| Formula | Case | Functional | Remark | q<sub>B</sub>(reacting Si, TS) from Bader charge analysis [e] | q<sub>B</sub>(reacting O, TS) from Bader charge analysis [e] | q<sub>B</sub>(reacting S, TS) from Bader charge analysis [e] | q<sub>B</sub>(reacting H, TS) from Bader charge analysis [e] |
|---|---|---|---|---|---|---|---|
| amorphous SiO<sub>2</sub> film surface with an areal OH density of 4.1/nm² | reaction HexSH → C6H13S* + H* (by S-H scission, opening one of the surface's Si-O bonds; HexSH = hexanethiol), simulation cell cross-section 1.45 nm² | r²SCAN+rVV10 | one patch of a glass that a learned potential made; the saddle covers only part of the step; the slab has a lower form | 3.25 | -1.56 | -0.62 | 0.48 |